Computed values

crystal  space group  case  theory  remark  result
Ni$_{11}$Ru$_{11}$Al$_{20}$Te$_2$  P-4m2  (001) surface plane  r²SCAN  -  E$_{ad}$ of H using r²SCAN 0.14 eV; DFT-r2SCAN OOH adsorption energy 4.80 eV; ΔE(H*) − ΔE(OOH*) computed with r2SCAN -4.66 eV
PdSbAs  P2$_1$3  (100) surface plane, slab: large  r²SCAN  -  E$_{ad}$ of H using r²SCAN 0.06 eV; DFT-r2SCAN CO adsorption energy -0.44 eV; ΔE(H*) − ΔE(CO*) computed with r2SCAN 0.50 eV
ordered HfZnGe$_{0.5}$Si$_{0.5}$  C2/m  -  r²SCAN  -  E$_{ad}$ of H using r²SCAN -0.50 eV
Ti$_2$MnCu$_2$Zn$_2$  I4/mmm  (001) surface plane, slab: large  r²SCAN  -  E$_{ad}$ of H using r²SCAN -0.02 eV
ZrCoNiGaAl$_4$  I4mm  (001) surface plane, slab: large  r²SCAN  -  E$_{ad}$ of H using r²SCAN -0.58 eV; E$_{ad}$ of N using r²SCAN -1.92 eV; E$_{ads}$(H) − E$_{ads}$(N) (r2SCAN) 1.34 eV
LiCu$_2$Se$_2$  P-42$_1$m  slab: large  r²SCAN  -  E$_{ad}$ of H using r²SCAN 0.24 eV; DFT-r2SCAN CO adsorption energy -0.89 eV
Hf$_2$RuPb  P4/nmm  (001) surface plane, slab: large  r²SCAN  -  E$_{ad}$ of H using r²SCAN 0.54 eV
Ta$_5$Nb$_2$Te  P2$_1$/c  (100) surface plane, slab: large  r²SCAN  -  E$_{ad}$ of H using r²SCAN -0.59 eV; E$_{ad}$ of Cl using r²SCAN -0.99 eV; E$_{ads}$(H) − E$_{ads}$(Cl) (r2SCAN) 0.40 eV
Co$_6$ZnGa$_5$  P-3m1  (11-20) surface plane, slab: large  r²SCAN  -  E$_{ad}$ of H using r²SCAN -0.57 eV; E$_{ad}$ of Cl using r²SCAN -1.42 eV; E$_{ads}$(H) − E$_{ads}$(Cl) (r2SCAN) 0.84 eV
ZrSi2  Cmcm  (021) surface  r²SCAN  -  E$_{ad}$ of H using r²SCAN -0.63 eV; E$_{ad}$ of N using r²SCAN -1.20 eV; E$_{ads}$(H) − E$_{ads}$(N) (r2SCAN) 0.57 eV
Ba$_6$LaO$_7$  I4/mmm  (001) surface plane, slab: large  r²SCAN  -  E$_{ad}$ of H using r²SCAN -0.41 eV; DFT-r2SCAN CH$_3$ adsorption energy 0.25 eV; ΔE(H*) − ΔE(CH$_3$*) computed with r2SCAN -0.66 eV
MgZr$_2$N$_3$  I4/mmm  (110) surface plane, slab: large  r²SCAN  -  E$_{ad}$ of H using r²SCAN 0.04 eV
Ti$_3$NbC$_4$  I4/mmm  -  r²SCAN  -  E$_{ad}$ of H using r²SCAN -0.42 eV
ordered Ni$_2$Ge$_{0.5}$Si$_{0.5}$  P2$_1$/m  slab: large  r²SCAN  −0.68 eV on another face  E$_{ad}$ of H using r²SCAN -0.41 eV
Ti2NbCd2N2  R3m  (0001) surface, slab: large  r²SCAN  -  E$_{ad}$ of H using r²SCAN 0.18 eV
RhCdSn  P4/nmm  (001) surface plane  r²SCAN  -  E$_{ad}$ of H using r²SCAN 0.08 eV; E$_{ad}$ of S using r²SCAN -0.84 eV; E$_{ads}$(H) − E$_{ads}$(S) (r2SCAN) 0.92 eV
Rh$_7$In$_3$Sn$_6$  P-31m  (10-10) surface plane, slab: large  r²SCAN  -  E$_{ad}$ of H using r²SCAN -0.19 eV; E$_{ad}$ of S using r²SCAN -0.70 eV; E$_{ads}$(H) − E$_{ads}$(S) (r2SCAN) 0.51 eV
Sc$_2$Hf$_3$N$_5$  I4/mmm  slab: large  r²SCAN  -  E$_{ad}$ of H using r²SCAN -0.66 eV
LiCoH$_3$  Pm-3m  (100) surface plane  r²SCAN  -  E$_{ad}$ of H using r²SCAN 0.08 eV
NiAu$_{26}$HgTl$_{14}$As$_4$P$_{24}$  Pm  (001) surface plane, slab: large  r²SCAN  -  E$_{ad}$ of H using r²SCAN 0.03 eV; DFT-r2SCAN CO adsorption energy -1.23 eV; ΔE(H*) − ΔE(CO*) computed with r2SCAN 1.26 eV
Mg$_2$FeTi$_3$N$_6$  P2$_1$/m  (100) surface plane  r²SCAN  -  E$_{ad}$ of H using r²SCAN -0.44 eV; DFT-r2SCAN OH adsorption energy 0.00 eV; ΔE(H*) − ΔE(OH*) computed with r2SCAN -0.44 eV
CsNi$_4$As$_2$  R-3m  (0001) surface plane, slab: large  r²SCAN  -  E$_{ad}$ of H using r²SCAN 0.33 eV
Ti3Ga2N2  P63/mmc  (0001) surface, slab: large  r²SCAN  -  E$_{ad}$ of H using r²SCAN -0.52 eV
NbMn$_6$FeAs$_2$  P4mm  (001) surface plane, slab: large  r²SCAN  -  E$_{ad}$ of H using r²SCAN -0.21 eV; E$_{ad}$ of S using r²SCAN -1.23 eV; E$_{ads}$(H) − E$_{ads}$(S) (r2SCAN) 1.01 eV